DFT results

| compound | symmetry | system | experimental value | method | remark | computed electronic band gap [eV] |
|---|---|---|---|---|---|---|
| NbC | P63/mmc | at 10 GPa | NbC (phase not stated) at ambient pressure: band gap 0 eV (a metal, no gap) | PBE | - | 0.00 |
| Cs2Ge2Cl3Br3 | P-4m2 | - | - | LDA | - | 0.47 |
| Cs2PbGeBr6 | P4/mmm, tetragonal | using the Cs2PbGeI6 cell parameters | - | PBEsol | - | 1.59 |
| SnZn2O3 | P6_3mc, hexagonal | - | - | HSE06@PBE | - | 0.98 |
| Zr2Fe4InAs | R-3m, rhombohedral | using the Ti2Fe4InAs cell parameters | - | revPBE | doubtful: the gap is so narrow that the bands may be crossed or inverted | 0.07 |
| MgMnSeTe | Pm | +2% uniaxial strain along [001] | - | HSE06 | - | 0.66 |
| ordered Ge0.5Si0.5O2 | Cmmm, orthorhombic | +3% [001]/[010] shear strain | - | PBE | - | 2.68 |
| TaNb2B2 | P4/mbm, tetragonal | +4.5% equibiaxial strain in (001), other strain components zero | - | WC | - | 0.00 |
| ordered HfS1.5Se0.5 | P3m1, trigonal | biaxially strained by +3% in the (0001) plane | - | PBE+D3(BJ) | - | 0.85 |
| Y2PdInSn4 | P4/mmm, tetragonal | under uniaxial strain of -3% in the [110] direction | - | PBEsol | - | 0.00 |
| Tl3SbS3 | R3m | +1.5% uniaxial strain along [11-20] | unstrained Tl3SbS3 (R3m): band gap 1.48 eV (direct) | PBE | - | 1.17 |
| W3GaN | Pm-3m, cubic | -3.6% [001] uniaxial strain, lateral dimensions fixed | - | PBEsol | - | 0.00 |
| Al3P2As | P3m1, trigonal | biaxially strained by +2.4% in the (0001) plane | - | PBE0@PBE | - | 2.73 |
| Cd2Zn2Se3Te | Cm, monoclinic | - | - | PBEsol | - | 0.35 |
| Na6CTe | P-6m2 | - | - | PBE+D3(BJ) | - | 0.00 |
| antiperovskite Mn3AlC | Pm-3m | on the lattice of Mn3GaC | - | PBE | - | 0.00 |